Formula & System & Method & Remark & Result \\
\hline
Ru (0001), bare & reaction [C2H3O2]* + HfI4 → I* + [C2H3O2]HfI3* at a full inhibitor layer of acetic acid (bound by AcOH → C2H3O2* + ½ H2; 7.6 per nm²), less one molecule per cell,, supercell area of 1.57 nm² & optB88-vdW//r2SCAN+rVV10 & not checked against measurements & energy of the adsorbed products relative to the separated reactants -1.82 eV \\
amorphous SiCN:H with a hydrogen content of 39 at.% (simulation cell Si$_{36}$N$_{22}$C$_{28}$H$_{54}$) & reaction Si-H + CH3OH → Si-OCH3 + H2 of one molecule with one Si-H bond, one site selected as typical, initial bond length 1.49 Å, attacked Si linked to 2 H and 2 C, leaving-group H to 1 Si & rev-vdW-DF2 on r2SCAN+rVV10 geometries & the same calculation in r2SCAN+rVV10 missed its lab check on reaction energies; the glass is a bond-switching model & E(reacted glass) + E(gas-phase by-product) − E(pristine glass) − E(gas-phase reactant) -0.93 eV \\
amorphous HfO2 with 6.7 OH per nm² & reaction [C6H13S]* + Hf(NMe2)4 → NMe2* + [C6H13S]Hf(NMe2)3 (Hf(NMe2)4 = tetrakis(dimethylamido)hafnium) at a full inhibitor layer of hexanethiol (bound by HexSH + OH* → C6H13S* + H2O; 4.2 per nm²), less one molecule per cell,, 1.19 nm² cell & HSE06-D3(BJ)//r2SCAN+rVV10 & not checked against measurements; in the adsorbed product the ligand only bridges to the surface; one patch of a glass that a learned potential made & energy of the adsorbed products relative to the separated reactants 0.00 eV \\
Cu (111), bare & reaction C4H9S* → C4H9* + S* at a full inhibitor layer of butanethiol (bound by BuSH → C4H9S* + ½ H2; 6.1 per nm²), supercell area of 1.48 nm² & r2SCAN+rVV10 & this method missed its lab check on layers' densities and losses; the products may lie far above their lowest places & energy of reaction to the adsorbed products 1.39 eV \\
decomposition of adsorbed CH$_2$C(O)CHCCH to adsorbed CH$_2$C(O)CHC and adsorbed CH on the Mo(110) surface & - & RPBE//rev-vdW-DF2 & not checked against measurements & Δ$_r$E for separately adsorbed species -0.24 eV \\
OH-terminated SiO$_2$(101) (α-cristobalite, single silanols, 4.9 OH nm⁻²) & etch step (*O)HfF3 + HF(g) + H2O(g) → *OH + HfF4(g) + H2O(g) (HF breaking the last Hf-O back bond, with H2O as the proton's relay; once the site has reacted with 2 HF; Hf in place of the reacting Si atom; the site also has a dative bond to *OH), in-plane cell area of 1.63 nm² & HSE06-D3(BJ)//r2SCAN+rVV10 & not checked against measurements; the reference surface relaxed to a lower form & E(separated products) − E(separated reactants) 0.92 eV; ΔE$_r$ for the most favorable site identified (isolated reactants → isolated products) 0.85 eV; energy of reaction from infinitely separated reactants to surface-bound products prior to desorption -1.14 eV; ΔE for desorbing both volatile reaction products 2.07 eV \\
the reaction W(CH)* → W* + CH* on W(110) & - & optB88-vdW//rev-vdW-DF2 & this method puts whole depositions too far uphill & Δ$_r$E for separately adsorbed species -0.38 eV \\
CH$_3$NHCHCH* → CH$_3$NCHCH* + H* on Co/Si-terminated CoSi(100) & - & r2SCAN+rVV10//rev-vdW-DF2 & not checked against measurements; the slab's lower magnetic state isn't used & Δ$_r$E for separately adsorbed species -0.02 eV \\
β-Si$_3$N$_4$(0001) with NH$_2$ and NH coverages of 6.0 and 6.0 nm⁻² & etch step (*N)2(*NH)GeF + HCl(g) → (*N)2GeClF···*NH2 (HCl adding across the Ge-N back bond (to *NH); Ge in place of the reacting Si atom), in-plane cell area of 1.50 nm² & r2SCAN+rVV10 & not checked against measurements & energy of reaction (infinitely separated reactants to product) -0.18 eV \\
CH$_3$I(ads) → CH$_3$(ads) + I(ads) on Si-terminated C54-phase TiSi$_2$(111) & - & rev-vdW-DF2 & not checked against measurements & Δ$_r$E for separately adsorbed species -1.14 eV \\
*CHCHCHCCHCO + *O → *CCHCHCCHCO + *OH on Ir(111) & - & r2SCAN+rVV10//rev-vdW-DF2 & not checked against measurements & Δ$_r$E for separately adsorbed species 0.40 eV \\
dimer-reconstructed clean (100) surface of silicon, p(2×2) with buckled dimers & etch step (*Si)2(*SiBr)SiBr → the surface without it + SiBr2(g) (SiBr2 leaving, with its neighbour's Br; once the site has reacted with 1 Br2), cell area 1.18 nm² & RPBE//r2SCAN+rVV10 & r2SCAN+rVV10 missed its lab check on desorption; for the first to leave a perfect terrace & net reaction energy after product desorption 4.22 eV; desorption energy (E$_{des}$) of the gas-phase product 1.87 eV \\